DFT results

With LAK on r²SCAN geometries, we obtain for an O atom (bonded to 2 In and 2 Zn; 3.92 Å from the defect) at interstitial H (charge +1; as a hydroxyl; nearest metals Ga at 2.4 Å, In at 2.4 Å, In at 2.7 Å, Zn at 2.8 Å and Zn at 3.0 Å) in amorphous In-Ga-Zn oxide (In:Ga:Zn = 2:1:2) (remark: such values missed their lab check; a learned potential made the glass) a ¹⁷O quadrupole coupling C_Q (eQV_zz/h) of -3.35 MHz.

Calculations on an O atom (neighbours Ga at 1.85 Å (which has 4 O), In at 2.05 Å (5 O), Zn at 2.09 Å (5 O); 2.68 Å from the defect) at an O vacancy (charge +2; the missing O was bonded to 1 In, 1 Ga and 1 Zn; nearest metals Ga at 2.3 Å, In at 2.5 Å, Zn at 2.7 Å, Ga at 2.7 Å and Ga at 3.2 Å) in amorphous InGaZnO$_{4}$ (1 eV broadening, energies calibrated against the measured ZnO peak) with r²SCAN with half a core hole (remark: not checked against measurements; a learned potential made the glass) yield an absolute height of the 1st of 3 peaks in the oxygen K-edge absorption spectrum of 1.19 Mb, an O K-edge XAS peak cross-section (peak 2 of 3) of 0.89 Mb and an O K-edge XANES peak cross-section (peak 3 of 3) of 0.55 Mb.

Calculations on O$_{3}$ precursor or reactant on a fluorinated monoclinic HfO$_{2}$($\bar{1}$11) surface with 18.3 fluorine atoms per nm² (adsorbed as the whole molecule, 0.76 per square nanometre) with rev-vdW-DF2//r²SCAN+rVV10 (remark: not checked against measurements; the surface is metastable, as it has a lower form) yield an adsorption energy (negative if bound) of -0.30 eV.

With ωB97M-V//ωB97X-D3(BJ), we obtain for the gas-phase dissociative electron attachment e⁻ + YOCl → YCl + O⁻ (remark: not checked against measurements) a thermodynamic energy threshold E$_{thr}$ at 0 K of 5.02 eV.

With r²SCAN on r²SCAN+rVV10 geometries, we obtain for the adsorbed product of the step O-H* + SiMe3(NMe2) → O-SiMe3* + HNMe2 on TiN(111), with a full layer of O in the places of the next N, and H on one O in three (coverage 1.08 per nm²) (remark: an idealized termination; the product may have lower forms) a work function Φ of the adsorbate/substrate system of 3.64 eV.

With r²SCAN+rVV10, we obtain for the reaction BuCCH → C6H9* + H* (by C-H scission, opening one of the surface's Si-O bonds; BuCCH = 1-hexyne) on OH-terminated amorphous SiO$_{2}$ (4.1 OH nm⁻²) (1.45 nm² periodic slab model) (remark: this method missed its lab check on barriers; a higher saddle may lie on the way; one patch of a glass that a learned potential made; the slab has a lower form) an E$_{a}$ from the adsorbed state of 2.18 eV and a ΔE‡ relative to the separated reactants of 1.22 eV.

With HSE06 ΔSCF, we obtain for an N atom (bonded to 2 Si at 1.64 to 1.65 Å with an angle of 137°; 3.0 Å from the defect's centre; 3.7 Å into the amorphous Si3N4 from the interface at the N face (000-1) of Al0.25Ga0.75N) at an N vacancy (charge -1; 1.8 Å into the amorphous Si3N4 from the interface at the N face (000-1) of Al0.25Ga0.75N) in a stack of Si$_{3}$N$_{4}$ on polar-face Al$_{0.25}$Ga$_{0.75}$N (remark: atoms' shifts narrowly missed their lab check; one small model of the interface) a ΔE$_{B}$(N 1s) relative to the same atom in the defect-free system of -2.42 eV.

Calculations on an O atom (bonded to 2 Ga and 1 Zn; 3.04 Å from the defect) at an O vacancy holding one H (charge -1; as H on metal; the missing O was bonded to 1 Ga and 2 Zn; nearest metals Zn at 1.6 Å, Zn at 1.7 Å, Zn at 2.1 Å, Zn at 2.2 Å and Zn at 3.3 Å) in a-InGaZnO (In:Ga:Zn = 1:1:4) with r²SCAN (remark: such values missed their lab check; a learned potential made the glass; it may ionize in a larger cell; metals trap two of the electrons, and in HSE06 such forms are almost never as stable as charge +1; includes a lasting rearrangement of the glass) yield a ¹⁷O quadrupole coupling C_Q (eQV_zz/h) of 4.55 MHz and an EFG asymmetry parameter η of 0.44.